Relaxed structures from a DFT study of these cases:
- MoO2Cl2 adsorbed on a full inhibitor layer of butylsilane (bound by SiH3(nBu) → SiC4H11* + ½ H2; 5.6 per nm²) on bare TiN(100)
- the reaction [C4H10Si]H* + MoO2Cl2 → [C4H10Si]MoO2Cl* + HCl at a full inhibitor layer of butylsilane (bound by SiH3(nBu) → SiC4H11* + ½ H2; 5.6 per nm²) on bare TiN(100)
- the reaction MoO2Cl2 → MoO2Cl2* (between the inhibitors) at a full inhibitor layer of butylsilane (bound by SiH3(nBu) → SiC4H11* + ½ H2; 5.6 per nm²) on bare TiN(100)
- MoO2Cl2 adsorbed on a full inhibitor layer of butylsilane (bound by SiH3(nBu) → SiC4H11* + ½ H2; 5.6 per nm²), less one molecule per cell, on bare TiN(100)
- the reaction [C4H10Si]H* + MoO2Cl2 → [C4H10Si]MoO2Cl* + HCl at a full inhibitor layer of butylsilane (bound by SiH3(nBu) → SiC4H11* + ½ H2; 5.6 per nm²), less one molecule per cell, on bare TiN(100)
- the reaction MoO2Cl2 → MoO2Cl2* (between the inhibitors) at a full inhibitor layer of butylsilane (bound by SiH3(nBu) → SiC4H11* + ½ H2; 5.6 per nm²), less one molecule per cell, on bare TiN(100)

They can include metastable forms and reference structures, such as a clean host or a free molecule. Learned potentials proposed many of the starting structures, and made any amorphous part.

A slab (C36Cl2H99MoN80O2Si9Ti80), relaxed in r2SCAN+rVV10 with the first 80 atoms held:
309
Lattice="13.3585 0 0 0 13.3585 0 0 0 30" pbc="T T F"
N 0 0 6
N 6.679 0 6
Ti 4.676 0.668 6
Ti 11.355 0.668 6
N 2.672 1.336 6
N 9.351 1.336 6
Ti 0.668 2.004 6
Ti 7.347 2.004 6
N 5.343 2.672 6
N 12.023 2.672 6
Ti 3.34 3.34 6
Ti 10.019 3.34 6
N 1.336 4.008 6
N 8.015 4.008 6
Ti 6.011 4.676 6
Ti 12.691 4.676 6
N 4.008 5.343 6
N 10.687 5.343 6
Ti 2.004 6.011 6
Ti 8.683 6.011 6
N 0 6.679 6
N 6.679 6.679 6
Ti 4.676 7.347 6
Ti 11.355 7.347 6
N 2.672 8.015 6
N 9.351 8.015 6
Ti 0.668 8.683 6
Ti 7.347 8.683 6
N 5.343 9.351 6
N 12.023 9.351 6
Ti 3.34 10.019 6
Ti 10.019 10.019 6
N 1.336 10.687 6
N 8.015 10.687 6
Ti 6.011 11.355 6
Ti 12.691 11.355 6
N 4.008 12.023 6
N 10.687 12.023 6
Ti 2.004 12.691 6
Ti 8.683 12.691 6
Ti 0 0 8.112
Ti 6.679 0 8.112
N 4.676 0.668 8.112
N 11.355 0.668 8.112
Ti 2.672 1.336 8.112
Ti 9.351 1.336 8.112
N 0.668 2.004 8.112
N 7.347 2.004 8.112
Ti 5.343 2.672 8.112
Ti 12.023 2.672 8.112
N 3.34 3.34 8.112
N 10.019 3.34 8.112
Ti 1.336 4.008 8.112
Ti 8.015 4.008 8.112
N 6.011 4.676 8.112
N 12.691 4.676 8.112
Ti 4.008 5.343 8.112
Ti 10.687 5.343 8.112
N 2.004 6.011 8.112
N 8.683 6.011 8.112
Ti 0 6.679 8.112
Ti 6.679 6.679 8.112
N 4.676 7.347 8.112
N 11.355 7.347 8.112
Ti 2.672 8.015 8.112
Ti 9.351 8.015 8.112
N 0.668 8.683 8.112
N 7.347 8.683 8.112
Ti 5.343 9.351 8.112
Ti 12.023 9.351 8.112
N 3.34 10.019 8.112
N 10.019 10.019 8.112
Ti 1.336 10.687 8.112
Ti 8.015 10.687 8.112
N 6.011 11.355 8.112
N 12.691 11.355 8.112
Ti 4.008 12.023 8.112
Ti 10.687 12.023 8.112
N 2.004 12.691 8.112
N 8.683 12.691 8.112
N 6.676 0.01 10.246
Ti 4.677 0.698 10.234
Ti 11.36 0.676 10.248
N 2.669 1.348 10.241
Ti 0.662 2.012 10.242
Ti 7.35 2.007 10.249
N 12.018 2.681 10.247
Ti 10.011 3.346 10.243
Ti 3.339 3.353 10.244
N 8.012 4.015 10.249
Ti 6.009 4.677 10.242
Ti 12.691 4.683 10.242
N 4.004 5.351 10.249
Ti 1.997 6.025 10.244
Ti 8.685 6.02 10.245
N 13.353 6.689 10.244
Ti 4.679 7.344 10.236
Ti 11.347 7.355 10.241
N 2.672 8.013 10.246
N 9.351 8.025 10.247
Ti 0.666 8.695 10.239
Ti 7.354 8.683 10.235
Ti 3.318 10.009 10.222
N 1.332 10.697 10.236
Ti 6.04 11.364 10.232
Ti 12.688 11.358 10.243
N 10.685 12.033 10.248
Ti 1.983 12.711 10.235
Ti 8.677 12.7 10.245
N 13.355 0.001 10.257
N 9.354 1.335 10.26
N 5.346 2.676 10.256
N 1.337 4.01 10.255
N 10.687 5.344 10.256
N 6.681 6.677 10.252
N 5.341 9.36 10.253
N 12.021 9.353 10.257
Ti 10.014 10.033 10.25
N 8.019 10.687 10.257
N 4.008 12.03 10.25
Ti 4.009 12.025 12.236
Ti 6.66 0.011 12.329
N 4.645 0.658 12.304
N 11.387 0.687 12.329
Ti 2.66 1.36 12.315
N 0.64 1.992 12.315
N 7.375 2.02 12.333
Ti 12.011 2.691 12.325
N 9.989 3.327 12.318
N 3.369 3.362 12.329
Ti 8.002 4.027 12.328
N 5.981 4.665 12.318
N 12.716 4.697 12.327
Ti 4 5.366 12.322
N 1.972 5.995 12.313
N 8.708 6.031 12.33
Ti 13.34 6.698 12.32
N 11.324 7.338 12.318
N 4.704 7.371 12.319
Ti 9.342 8.036 12.324
N 0.696 8.705 12.318
N 7.314 8.67 12.311
Ti 5.33 9.364 12.261
N 10.047 10.04 12.332
Ti 1.341 10.705 12.314
N 12.666 11.343 12.321
Ti 10.677 12.039 12.326
N 2.038 12.712 12.312
N 8.651 12.677 12.321
Ti 0.007 0.004 12.406
Ti 9.35 1.345 12.407
Ti 5.342 2.68 12.408
Ti 1.333 4.025 12.397
Ti 10.682 5.356 12.399
Ti 6.68 6.69 12.392
Ti 2.66 8.039 12.367
Ti 12.025 9.365 12.402
N 3.341 10.032 12.372
Ti 8.004 10.701 12.401
N 5.998 11.36 12.384
H 1.219 10.874 14.237
H 6.474 0.202 14.274
H 2.494 1.569 14.256
H 11.834 2.906 14.268
H 7.798 4.238 14.275
H 3.878 5.662 14.304
H 13.161 6.893 14.261
H 9.159 8.245 14.27
H 10.533 12.237 14.262
Si 1.752 2.864 14.748
Si 3.016 6.906 14.693
Si 0.501 12.183 14.746
Si 9.81 0.183 14.761
Si 5.767 1.52 14.766
Si 11.082 4.196 14.758
Si 7.065 5.542 14.754
Si 12.452 8.201 14.76
Si 8.42 9.543 14.751
H 5.118 9.194 14.875
H 0.573 2.152 15.341
H 9.892 3.482 15.327
H 5.864 4.864 15.342
H 1.88 6.143 15.292
H 7.228 8.841 15.327
H 3.494 9.74 15.266
H 4.574 0.835 15.361
H 11.263 7.513 15.362
H 12.706 11.469 15.383
H 8.63 12.84 15.361
C 4.364 9.217 15.686
H 6.189 11.348 15.655
H 2.551 13.196 15.73
H 11.817 1.21 15.823
H 3.71 3.953 15.823
H 7.762 2.532 15.853
H 13.023 5.271 15.876
H 9.01 6.61 15.884
H 1.084 9.231 15.854
H 10.344 10.63 15.907
H 4.556 11.958 15.918
C 3.987 7.784 16.059
C 1.749 12.562 16.126
C 10.993 0.587 16.192
C 6.926 1.921 16.215
C 2.901 3.309 16.188
C 12.208 4.624 16.222
C 8.183 5.973 16.22
C 0.261 8.596 16.207
C 9.52 9.983 16.232
H 4.876 7.218 16.353
C 5.378 11.414 16.389
H 2.221 11.609 16.401
H 7.363 0.967 16.536
H 3.378 2.375 16.508
H 12.681 3.685 16.535
H 0.717 7.646 16.514
H 11.447 12.993 16.494
H 8.639 5.033 16.552
H 9.982 9.048 16.574
C 4.925 10.036 16.839
H 3.341 7.801 16.946
H 0.68 0.794 17.134
H 9.881 2.188 17.141
H 5.782 3.531 17.114
H 1.701 4.875 17.091
H 11.026 6.195 17.136
H 7.009 7.573 17.088
H 12.451 10.172 17.131
H 8.285 11.556 17.062
H 5.732 12.026 17.224
H 5.753 9.49 17.304
C 10.349 1.237 17.417
C 6.264 2.596 17.418
C 2.218 3.958 17.393
C 11.512 5.259 17.428
C 7.461 6.625 17.4
C 12.949 9.24 17.42
C 8.763 10.627 17.393
C 1.161 13.201 17.384
H 4.151 10.126 17.61
H 6.63 5.988 17.729
H 7.95 9.965 17.714
H 9.539 0.598 17.789
H 5.462 1.953 17.802
H 1.441 3.285 17.779
H 10.71 4.598 17.78
H 12.158 8.579 17.797
H 0.368 12.557 17.786
H 2.998 0.726 18.061
H 3.971 4.962 18.119
H 12.157 2.121 18.172
H 8.052 3.53 18.154
H 13.281 6.184 18.212
H 9.222 7.517 18.24
H 1.376 10.183 18.161
H 10.471 11.591 18.272
C 2.212 0.076 18.465
C 11.349 1.48 18.545
C 7.252 2.887 18.543
C 3.201 4.286 18.511
C 0.577 9.537 18.545
C 12.477 5.534 18.577
C 8.39 6.888 18.58
C 9.653 10.933 18.592
H 2.698 12.483 18.707
H 11.823 0.53 18.816
H 7.74 1.952 18.841
H 3.723 3.369 18.806
H 1.064 8.6 18.849
H 12.962 4.596 18.869
H 8.84 5.942 18.9
H 10.128 10.007 18.936
H 8.415 12.513 19.415
H 1.147 1.65 19.516
H 10.253 3.07 19.537
H 6.133 4.489 19.492
H 2.052 5.857 19.467
H 11.343 7.121 19.532
O 4.252 7.819 19.466
H 7.24 8.503 19.456
H 12.764 11.115 19.457
C 1.629 0.692 19.73
C 2.543 4.917 19.728
C 13.276 10.194 19.75
C 8.885 11.579 19.737
C 10.719 2.111 19.779
C 6.613 3.544 19.758
C 11.818 6.171 19.792
C 7.688 7.551 19.754
H 6.88 6.921 20.134
O 3.419 10.355 20.09
H 8.09 10.92 20.096
H 0.874 0.035 20.17
H 9.942 1.465 20.196
H 5.846 2.9 20.196
H 1.785 4.255 20.156
H 11.044 5.521 20.207
H 12.53 9.532 20.198
H 2.399 0.865 20.484
H 7.354 3.753 20.533
H 3.276 5.133 20.507
H 0.648 10.449 20.519
H 11.462 2.288 20.56
H 12.548 6.367 20.58
H 8.377 7.75 20.577
H 9.536 11.807 20.583
Mo 3.817 8.846 20.729
Cl 2.044 7.99 21.839
Cl 5.544 9.071 22.165

A slab (C36H99N80Si9Ti80), relaxed in r2SCAN+rVV10 with the first 80 atoms held:
304
Lattice="13.3585 0 0 0 13.3585 0 0 0 27.5" pbc="T T F"
N 0 0 6
N 6.679 0 6
Ti 4.676 0.668 6
Ti 11.355 0.668 6
N 2.672 1.336 6
N 9.351 1.336 6
Ti 0.668 2.004 6
Ti 7.347 2.004 6
N 5.343 2.672 6
N 12.023 2.672 6
Ti 3.34 3.34 6
Ti 10.019 3.34 6
N 1.336 4.008 6
N 8.015 4.008 6
Ti 6.011 4.676 6
Ti 12.691 4.676 6
N 4.008 5.343 6
N 10.687 5.343 6
Ti 2.004 6.011 6
Ti 8.683 6.011 6
N 0 6.679 6
N 6.679 6.679 6
Ti 4.676 7.347 6
Ti 11.355 7.347 6
N 2.672 8.015 6
N 9.351 8.015 6
Ti 0.668 8.683 6
Ti 7.347 8.683 6
N 5.343 9.351 6
N 12.023 9.351 6
Ti 3.34 10.019 6
Ti 10.019 10.019 6
N 1.336 10.687 6
N 8.015 10.687 6
Ti 6.011 11.355 6
Ti 12.691 11.355 6
N 4.008 12.023 6
N 10.687 12.023 6
Ti 2.004 12.691 6
Ti 8.683 12.691 6
Ti 0 0 8.112
Ti 6.679 0 8.112
N 4.676 0.668 8.112
N 11.355 0.668 8.112
Ti 2.672 1.336 8.112
Ti 9.351 1.336 8.112
N 0.668 2.004 8.112
N 7.347 2.004 8.112
Ti 5.343 2.672 8.112
Ti 12.023 2.672 8.112
N 3.34 3.34 8.112
N 10.019 3.34 8.112
Ti 1.336 4.008 8.112
Ti 8.015 4.008 8.112
N 6.011 4.676 8.112
N 12.691 4.676 8.112
Ti 4.008 5.343 8.112
Ti 10.687 5.343 8.112
N 2.004 6.011 8.112
N 8.683 6.011 8.112
Ti 0 6.679 8.112
Ti 6.679 6.679 8.112
N 4.676 7.347 8.112
N 11.355 7.347 8.112
Ti 2.672 8.015 8.112
Ti 9.351 8.015 8.112
N 0.668 8.683 8.112
N 7.347 8.683 8.112
Ti 5.343 9.351 8.112
Ti 12.023 9.351 8.112
N 3.34 10.019 8.112
N 10.019 10.019 8.112
Ti 1.336 10.687 8.112
Ti 8.015 10.687 8.112
N 6.011 11.355 8.112
N 12.691 11.355 8.112
Ti 4.008 12.023 8.112
Ti 10.687 12.023 8.112
N 2.004 12.691 8.112
N 8.683 12.691 8.112
N 6.682 0.01 10.244
N 13.355 0.005 10.25
Ti 4.669 0.694 10.236
Ti 11.35 0.667 10.235
N 2.667 1.34 10.246
N 9.349 1.342 10.244
Ti 0.673 2.034 10.238
Ti 7.347 2.006 10.245
N 12.02 2.681 10.24
Ti 10.017 3.357 10.238
N 8.014 4.012 10.243
Ti 6.009 4.675 10.237
Ti 12.691 4.687 10.236
N 4.005 5.346 10.246
N 10.689 5.348 10.249
Ti 1.998 6.016 10.243
Ti 8.684 6.016 10.24
N 6.682 6.674 10.246
N 13.352 6.684 10.243
Ti 4.678 7.337 10.224
Ti 11.345 7.359 10.243
N 2.675 8.005 10.243
N 9.352 8.025 10.248
Ti 0.671 8.682 10.233
Ti 7.358 8.68 10.224
N 12.018 9.344 10.249
N 5.344 9.354 10.248
Ti 3.32 10.004 10.229
Ti 10.014 10.041 10.24
N 1.329 10.691 10.218
N 8.017 10.684 10.249
Ti 12.674 11.336 10.232
Ti 6.031 11.375 10.237
N 4.011 12.024 10.245
N 10.683 12.033 10.248
Ti 8.688 12.682 10.231
N 5.349 2.674 10.252
Ti 3.342 3.338 10.252
N 1.339 4.015 10.257
Ti 2.004 12.7 10.272
Ti 13.275 0.043 12.241
Ti 5.343 9.343 12.242
Ti 1.298 10.584 12.245
Ti 4.097 11.995 12.238
Ti 6.684 0.028 12.324
N 4.65 0.656 12.319
N 11.377 0.702 12.317
Ti 9.371 1.325 12.314
Ti 2.692 1.441 12.321
N 0.642 1.992 12.321
N 7.384 2.02 12.318
Ti 12.004 2.714 12.314
N 9.995 3.336 12.309
N 3.375 3.362 12.348
Ti 8.014 4.022 12.317
N 5.992 4.662 12.311
N 12.717 4.695 12.323
Ti 3.991 5.35 12.323
N 1.977 6 12.322
N 8.711 6.029 12.324
Ti 13.354 6.716 12.319
N 11.318 7.336 12.316
N 4.71 7.363 12.32
Ti 9.329 8.036 12.317
N 0.69 8.68 12.325
N 7.316 8.661 12.284
N 10.038 10.038 12.343
N 8.65 12.689 12.32
Ti 5.375 2.675 12.408
Ti 1.32 4.022 12.412
Ti 10.688 5.356 12.398
Ti 6.675 6.677 12.385
Ti 2.696 8.017 12.377
Ti 11.992 9.367 12.387
N 3.346 10.023 12.381
Ti 7.993 10.71 12.378
N 6.004 11.355 12.39
N 12.68 11.367 12.37
Ti 10.681 12.016 12.401
N 2.005 12.682 12.581
H 1.216 10.829 14.228
H 6.524 0.214 14.292
H 9.513 1.11 14.311
H 2.542 1.579 14.296
H 11.846 2.91 14.276
H 7.836 4.248 14.264
H 3.818 5.637 14.29
H 13.123 6.928 14.283
H 9.004 8.234 14.289
Si 1.809 12.247 14.267
Si 7.086 5.539 14.747
Si 3.069 6.934 14.743
Si 12.355 8.218 14.724
Si 8.179 9.494 14.707
Si 10.129 13.088 14.746
Si 5.933 1.599 14.774
Si 1.812 2.904 14.797
Si 11.129 4.227 14.761
H 4.215 12.528 14.902
H 0.71 13.049 14.875
H 6.898 8.802 15.095
H 5.903 4.832 15.343
H 11.145 7.546 15.299
C 3.33 12.031 15.325
H 9.962 3.535 15.398
H 1.887 6.259 15.37
H 3.545 10.954 15.356
H 4.777 1.004 15.513
H 0.693 2.158 15.471
H 8.92 12.609 15.484
H 12.147 0.91 15.566
H 7.994 2.614 15.775
H 3.816 3.993 15.8
H 13.125 5.283 15.822
H 5.016 8.07 15.823
H 9.044 6.589 15.889
H 0.96 9.219 15.898
C 11.388 0.284 16.051
C 7.192 1.969 16.149
C 3.017 3.356 16.199
C 12.298 4.667 16.194
C 8.209 5.96 16.22
C 4.188 7.449 16.186
C 0.051 8.7 16.221
H 9.91 10.504 16.185
H 7.671 1.015 16.405
C 9.01 9.902 16.356
H 11.92 12.74 16.383
H 3.51 2.431 16.52
H 12.748 3.725 16.526
H 8.656 5.011 16.538
H 4.652 6.533 16.57
H 2.873 0.287 16.683
H 0.386 7.772 16.699
C 3.098 12.575 16.742
H 9.348 8.966 16.816
H 12.327 10.494 16.772
H 7.644 11.523 16.8
H 10.31 1.933 16.936
H 3.056 9.12 16.992
H 1.871 4.948 17.12
H 11.207 6.314 17.085
H 7.094 7.58 17.132
H 6.078 3.525 17.168
C 12.642 9.548 17.234
H 2.205 12.105 17.176
H 5.178 12.802 17.219
C 10.813 1.017 17.264
C 3.464 8.158 17.331
C 8.056 10.634 17.298
C 6.574 2.578 17.408
C 2.377 4.023 17.417
C 11.63 5.35 17.389
C 7.504 6.604 17.414
H 11.712 9.035 17.513
H 7.194 9.991 17.519
H 2.595 7.566 17.646
H 10.035 0.402 17.734
H 10.781 4.746 17.733
H 6.641 5.991 17.708
C 4.284 12.359 17.674
H 5.785 1.915 17.79
H 12.628 2.013 17.845
H 1.597 3.37 17.83
H 4.486 11.285 17.765
H 8.387 3.476 18.129
H 4.182 4.975 18.087
H 0.098 6.139 18.198
H 5.226 8.997 18.227
H 0.99 10.393 18.232
C 11.871 1.369 18.307
H 9.298 7.359 18.329
H 9.597 11.667 18.375
C 7.599 2.816 18.512
C 3.394 4.34 18.51
C 4.365 8.395 18.538
C 0.078 9.846 18.499
H 12.399 0.456 18.606
C 12.59 5.569 18.554
C 8.42 6.771 18.623
C 8.711 11.064 18.605
H 8.096 1.87 18.754
H 3.893 3.415 18.817
H 12.985 4.601 18.88
H 8.807 5.788 18.915
H 4.776 7.434 18.866
H 0.415 8.9 18.939
H 3.86 0.69 18.959
H 7.408 12.751 18.983
C 4.035 12.972 19.044
H 9.079 10.176 19.133
H 12.274 11.576 19.094
H 10.762 2.971 19.26
H 2.303 5.968 19.44
H 11.581 7.276 19.433
H 3.23 10.033 19.397
C 11.283 2.05 19.535
H 6.493 4.368 19.547
H 7.351 8.417 19.547
C 12.632 10.636 19.522
C 7.76 11.85 19.495
H 3.154 12.534 19.519
C 2.779 5.025 19.722
C 11.952 6.292 19.731
C 3.65 9.071 19.699
H 6.879 11.251 19.747
H 4.885 12.823 19.713
C 6.986 3.418 19.769
C 7.735 7.429 19.812
H 11.754 10.072 19.845
H 10.557 1.4 20.031
H 11.103 5.728 20.127
H 2.824 8.454 20.062
H 6.231 2.749 20.193
H 2.011 4.396 20.182
H 6.889 6.83 20.159
H 12.054 2.308 20.264
H 13.223 10.874 20.408
H 8.233 12.158 20.43
H 7.739 3.603 20.537
H 3.531 5.245 20.483
H 12.665 6.437 20.546
H 4.326 9.25 20.537
H 8.423 7.551 20.652

A slab (C36Cl2H99MoN80O2Si9Ti80), relaxed in r2SCAN+rVV10 with the first 80 atoms held:
309
Lattice="13.3585 0 0 0 13.3585 0 0 0 30" pbc="T T F"
N 0 0 6
N 6.679 0 6
Ti 4.676 0.668 6
Ti 11.355 0.668 6
N 2.672 1.336 6
N 9.351 1.336 6
Ti 0.668 2.004 6
Ti 7.347 2.004 6
N 5.343 2.672 6
N 12.023 2.672 6
Ti 3.34 3.34 6
Ti 10.019 3.34 6
N 1.336 4.008 6
N 8.015 4.008 6
Ti 6.011 4.676 6
Ti 12.691 4.676 6
N 4.008 5.343 6
N 10.687 5.343 6
Ti 2.004 6.011 6
Ti 8.683 6.011 6
N 0 6.679 6
N 6.679 6.679 6
Ti 4.676 7.347 6
Ti 11.355 7.347 6
N 2.672 8.015 6
N 9.351 8.015 6
Ti 0.668 8.683 6
Ti 7.347 8.683 6
N 5.343 9.351 6
N 12.023 9.351 6
Ti 3.34 10.019 6
Ti 10.019 10.019 6
N 1.336 10.687 6
N 8.015 10.687 6
Ti 6.011 11.355 6
Ti 12.691 11.355 6
N 4.008 12.023 6
N 10.687 12.023 6
Ti 2.004 12.691 6
Ti 8.683 12.691 6
Ti 0 0 8.112
Ti 6.679 0 8.112
N 4.676 0.668 8.112
N 11.355 0.668 8.112
Ti 2.672 1.336 8.112
Ti 9.351 1.336 8.112
N 0.668 2.004 8.112
N 7.347 2.004 8.112
Ti 5.343 2.672 8.112
Ti 12.023 2.672 8.112
N 3.34 3.34 8.112
N 10.019 3.34 8.112
Ti 1.336 4.008 8.112
Ti 8.015 4.008 8.112
N 6.011 4.676 8.112
N 12.691 4.676 8.112
Ti 4.008 5.343 8.112
Ti 10.687 5.343 8.112
N 2.004 6.011 8.112
N 8.683 6.011 8.112
Ti 0 6.679 8.112
Ti 6.679 6.679 8.112
N 4.676 7.347 8.112
N 11.355 7.347 8.112
Ti 2.672 8.015 8.112
Ti 9.351 8.015 8.112
N 0.668 8.683 8.112
N 7.347 8.683 8.112
Ti 5.343 9.351 8.112
Ti 12.023 9.351 8.112
N 3.34 10.019 8.112
N 10.019 10.019 8.112
Ti 1.336 10.687 8.112
Ti 8.015 10.687 8.112
N 6.011 11.355 8.112
N 12.691 11.355 8.112
Ti 4.008 12.023 8.112
Ti 10.687 12.023 8.112
N 2.004 12.691 8.112
N 8.683 12.691 8.112
N 6.682 0.006 10.241
Ti 4.672 0.68 10.247
Ti 11.367 0.659 10.214
N 9.35 1.34 10.243
Ti 0.675 2.023 10.236
Ti 7.334 2.007 10.238
N 5.346 2.672 10.248
N 12.019 2.678 10.234
Ti 3.346 3.345 10.241
Ti 10.016 3.365 10.234
N 1.34 4.016 10.244
N 8.014 4.011 10.237
Ti 6.015 4.678 10.233
Ti 12.689 4.684 10.228
N 4.009 5.347 10.239
Ti 2.004 6.019 10.226
Ti 8.683 6.015 10.238
N 6.683 6.674 10.246
N 13.353 6.686 10.24
Ti 4.678 7.336 10.223
Ti 11.339 7.347 10.232
N 2.675 8.007 10.233
N 9.351 8.022 10.243
Ti 0.67 8.685 10.213
Ti 7.361 8.682 10.227
N 5.348 9.353 10.245
Ti 3.33 10.009 10.213
Ti 10.017 10.035 10.224
Ti 6.024 11.373 10.242
Ti 8.678 12.677 10.224
N 0.003 0.007 10.257
N 2.67 1.339 10.26
N 10.688 5.348 10.252
N 12.018 9.348 10.256
N 1.33 10.691 10.259
N 8.015 10.681 10.253
Ti 12.682 11.358 10.333
N 4.005 12.025 10.251
N 10.682 12.025 10.262
Ti 1.993 12.698 10.302
Ti 5.352 9.339 12.237
Ti 6.678 0.019 12.319
N 4.657 0.66 12.313
N 11.33 0.684 12.272
Ti 9.361 1.326 12.28
Ti 2.69 1.449 12.334
N 0.656 2.039 12.278
N 7.379 2.018 12.316
Ti 12.007 2.733 12.294
N 9.992 3.333 12.301
N 3.379 3.371 12.319
Ti 8.01 4.022 12.311
N 5.99 4.661 12.307
N 12.716 4.697 12.325
Ti 4.001 5.357 12.314
N 1.982 6.006 12.308
N 8.712 6.027 12.324
Ti 13.35 6.702 12.285
N 11.337 7.348 12.347
N 4.713 7.364 12.316
Ti 9.33 8.024 12.314
N 0.676 8.663 12.309
N 7.319 8.661 12.3
N 3.341 10 12.329
N 10.033 10.026 12.293
Ti 1.318 10.566 12.324
N 12.683 11.357 12.324
Ti 4.07 11.994 12.273
N 8.672 12.681 12.347
Ti 13.272 0.063 12.385
Ti 5.376 2.678 12.401
Ti 1.323 4.056 12.393
Ti 10.684 5.345 12.4
Ti 6.678 6.679 12.386
Ti 2.703 8.005 12.358
Ti 11.982 9.338 12.424
Ti 7.992 10.695 12.39
N 6.012 11.344 12.388
Ti 10.643 12.008 12.46
N 2.062 12.711 12.585
H 11.806 2.862 14.235
H 7.814 4.204 14.245
H 6.506 0.19 14.261
H 9.542 0.995 14.324
H 2.592 1.833 14.276
H 3.847 5.662 14.266
H 9.089 8.226 14.27
H 13.208 7.01 14.352
O 12.142 9.358 14.419
H 1.02 10.4 14.384
Mo 12.944 11.39 14.41
O 10.753 12.065 14.444
Si 1.955 12.283 14.389
H 4.478 11.763 14.486
Cl 12.996 0.442 14.728
Si 7.065 5.495 14.734
Si 3.106 6.957 14.733
Si 5.811 1.524 14.751
Si 1.919 3.14 14.806
Si 11.051 4.134 14.752
Si 8.295 9.489 14.772
H 3.533 10.326 14.874
C 3.553 11.413 14.993
H 2.115 0.155 15.18
Si 12.367 7.939 15.228
H 7.035 8.767 15.18
H 9.85 3.399 15.267
H 5.871 4.778 15.288
Si 9.84 13.172 15.259
H 4.635 0.845 15.383
H 1.928 6.274 15.357
H 11.059 7.254 15.35
H 8.513 12.553 15.491
H 0.829 2.502 15.591
H 7.867 2.462 15.804
H 5.024 8.139 15.834
H 3.943 4.236 15.864
H 8.999 6.496 15.963
H 12.914 5.154 16.1
C 7.022 1.87 16.174
C 3.138 3.577 16.197
C 8.162 5.845 16.242
C 4.232 7.461 16.174
C 12.125 4.418 16.295
H 10.136 10.329 16.26
H 5.858 12.128 16.288
C 9.243 9.712 16.411
H 7.428 0.891 16.462
H 3.611 2.628 16.478
H 12.653 3.471 16.453
H 8.605 4.879 16.511
H 4.742 6.549 16.504
C 3.751 11.799 16.469
H 11.494 1.009 16.629
H 3.496 12.854 16.615
H 9.612 8.707 16.66
C 10.464 0.685 16.786
H 9.867 1.608 16.801
H 0.701 8.766 16.759
Cl 13.125 11.355 16.811
C 13.253 8.032 16.852
H 5.446 10.526 16.863
H 0.379 7.06 17.003
C 5.176 11.584 16.955
H 3.02 9.024 17.07
H 3.041 11.235 17.086
H 6.061 3.527 17.188
H 1.918 5.086 17.166
H 7.058 7.417 17.246
C 6.432 2.524 17.422
C 2.44 4.158 17.429
C 3.484 8.073 17.361
H 8.136 11.275 17.42
H 10.86 5.733 17.469
C 7.433 6.41 17.461
C 11.358 4.763 17.569
C 8.421 10.231 17.593
H 10.553 4.031 17.717
H 6.547 5.8 17.679
H 2.655 7.417 17.652
H 7.479 9.674 17.67
H 5.56 1.952 17.762
H 1.663 3.465 17.771
H 11.822 9.293 17.869
C 12.378 8.374 18.063
H 10.902 12.408 18.122
C 10.352 13.352 18.141
H 8.307 3.198 18.224
H 4.188 5.12 18.23
H 11.634 7.586 18.223
H 5.219 8.939 18.299
C 5.361 12.068 18.385
H 9.305 13.11 18.359
H 9.213 7.038 18.479
H 5.059 13.116 18.473
C 7.444 2.609 18.56
C 3.4 4.441 18.579
C 4.375 8.298 18.579
H 13.059 5.492 18.665
C 8.316 6.45 18.703
H 6.399 11.992 18.708
H 7.829 1.603 18.772
C 12.251 4.766 18.805
H 10.135 10.62 18.828
H 3.907 3.512 18.861
H 12.738 3.788 18.888
H 8.672 5.437 18.922
H 4.814 7.34 18.876
C 9.17 10.115 18.918
H 11.977 1.055 19.04
H 9.405 9.062 19.1
H 0.624 9.304 19.126
H 4.752 11.49 19.084
H 10.424 1.852 19.225
C 10.917 0.872 19.254
C 13.205 8.56 19.329
H 2.2 5.975 19.531
H 3.151 9.85 19.476
H 6.445 4.207 19.629
H 0.368 7.623 19.562
H 7.241 8.031 19.723
C 6.861 3.216 19.828
C 2.704 5.041 19.793
C 3.63 8.908 19.757
C 7.614 7.025 19.924
H 11.007 6.05 20.035
H 8.254 11.757 20.002
C 11.493 5.073 20.089
H 2.844 8.239 20.114
C 8.408 10.681 20.107
H 6.054 2.594 20.223
H 1.945 4.359 20.186
H 6.758 6.411 20.214
H 7.423 10.218 20.209
H 10.712 4.329 20.269
H 11.912 9.977 20.331
C 12.371 9.004 20.522
C 10.764 0.255 20.636
H 7.616 3.322 20.61
H 3.41 5.259 20.598
H 4.302 9.11 20.594
H 11.565 8.295 20.73
H 11.228 12.624 20.676
H 8.287 7.083 20.783
H 9.711 0.135 20.898
H 12.157 5.078 20.956
H 8.952 10.518 21.04
H 11.23 0.873 21.405
H 12.978 9.092 21.425
